DFT results

* clean α-Al₂O₃(0001) surface, reaction Al* + ZrCl4(g) → [1 Zr in Al's place, with 1 Cl adsorbed]* + AlCl3(g) at a top Al atom (originally bonded to 3 O), 1.37 nm² supercell: HSE06-D3(BJ)//r²SCAN+rVV10 (remark: not checked against measurements) energy change of the conversion reaction -0.54 eV
* bare beta-Ga₂O₃(010), reaction Ga* + AlCl3(g) → [1 Al in Ga's place]* + GaCl3(g) at a top Ga atom (originally bonded to 3 O), 1.37 nm² supercell: r²SCAN+rVV10 (remark: not checked against measurements; the surface is metastable, as it has a lower form) energy change of the conversion reaction -1.15 eV